First-principles data

CoPd3 (P4/mmm) / HSE06 / calculated band gap: 0.00 eV
B2CsO6Ta (Pmn2_1), Nb substitutional on Ta, 1 of 4 replaced / r2SCAN+D3(BJ) (remark: doubtful: it includes the strain energy of another functional's geometry) / substitution energy: 0.83 eV